Q: What does DFT-LDA give for BaCaCdS3 [Cmcm, No. 63] (remark: doubtful: it includes the strain energy of another functional's geometry)?
A: The heat of formation is -1.7 eV atom⁻¹.

Q: What does GGA-PBEsol give for FeCo3Pt2 [P2/m, No. 10]?
A: The heat of formation is 0.0 eV atom⁻¹.

Q: What does WC give for SrMgPdZn [R3m, No. 160]?
A: The heat of formation is -0.4 eV atom⁻¹.

Q: What does r2SCAN-L give for MnRhPtZn [F-43m, No. 216]?
A: The heat of formation is -0.5 eV atom⁻¹.

Q: What does DFT-LDA give for ZrAlC2 [P4/mmm, No. 123]?
A: The heat of formation is 0.0 eV atom⁻¹.

Q: What does r2SCAN+D3(BJ)-ATM give for Li2ZnGeS4 [I-42m, No. 121]?
A: The heat of formation is -1.1 eV atom⁻¹.

Q: What does GGA-PBEsol give for ScHfP2 [I41/amd]?
A: The heat of formation is -1.5 eV atom⁻¹.

Task: estimate the GGA-PBEsol result for ScAl2B6 [P6/mmm].
Answer: heat of formation -0.4 eV atom⁻¹

Q: What does r²SCAN give for Cd6S2Te3Se [Cm, No. 8]?
A: The heat of formation is -0.6 eV atom⁻¹.

Q: What does PET-OMAD-S (machine-learned potential) give for InGa2AlSb4 [Cm]?
A: The heat of formation is -0.1 eV atom⁻¹.

Q: What does HSE give for Fe8Co2InSn [I4/mmm, No. 139] (remark: doubtful: it relaxed to a cell whose proportions differ from the given one's by over 8%)?
A: The heat of formation is 0.0 eV atom⁻¹.

Task: estimate the SevenNet-l3i5 (machine-learned potential) result for CsKPt3Se4 [Fmm2].
Answer: heat of formation -0.7 eV atom⁻¹